tantalum carbide (No. 225), bound S–vacancy pair, with the vacancy on the C site,, S coordination: 6 Ta + 12 C by r2SCAN (remark: not checked against measurements; the small cell strains the interstitial, raising its energy) → interstitial S–vacancy binding energy without zero-point correction (positive = attractive) 5.89 eV, vacancy trapping energy of interstitial sulfur with zero-point correction (positive when trapping is favorable) 5.89 eV